Crystal & Case & Method & Remark & Result \\
\hline
surface reaction SiCl4* ⟶ SiCl3* + Cl* over Si-terminated MnP-type RhSi (011) (b < a < c) bearing 12.6 Si per nm² of precoverage & slab area 1.58 × 10⁻¹⁴ cm² per cell & harmonic transition-state theory on r2SCAN+rVV10//rev-vdW-DF2 & the same calculation in rev-vdW-DF2 missed its lab check on clean surfaces' barriers; the search may have missed a lower arrangement of the layer; the saddle is mainly another motion than the bond's breaking; may be too fast, as any rise to the separated fragments isn't counted & log₁₀ of the forward rate constant k_f (s⁻¹) at 200 °C 6.5; log₁₀ of the forward rate constant k_f (s⁻¹) at 300 °C 7.5; log₁₀ of the forward rate constant k_f (s⁻¹) at 400 °C 8.2; log10 of the reactive uptake coefficient per gas-surface collision at T = 300 °C -4.6 \\
single Mg atom adsorbed on Pd(111) & - & transition-state theory on r2SCAN+rVV10 with PBEsol's prefactor & this method missed its lab check on barriers; the slab's magnetism may be an artefact; only a scale, as the barrier is under 3 kT & single-path hopping rate in the most favorable direction at 100 °C 1.8e+11 s⁻¹; single-path hopping rate in the most favorable direction at 250 °C 4e+11 s⁻¹; single-path hopping rate in the most favorable direction at 400 °C 6.3e+11 s⁻¹ \\
zinc oxide & Au_Zn, spin magnetic moments of 1 and 0 μB in charge states 0 and -1, respectively & DD-r2SCAN & - & ΔQ (0/-1) 4.32 amu^½ Å; max. atomic displacement, 0/-1 0.29 Å \\
Ag substituting for Cu at the Σ5 (210)[001] symmetric tilt grain boundary in fcc Cu & one Ag atom per 0.14 nm² of boundary, pulled along its normal at 0 K with the lateral lattice held, 30-site bicrystal 3.6 Å across at its narrowest with boundaries 12 Å apart, strain counted from the clean bicrystal's length & r2SCAN & - & interatomic distance of the Cu-Cu pair the load elongates most, at 0% strain 2.37 Å; largest void radius r_void to the nearest atomic center at ε = 0% 2.1 Å \\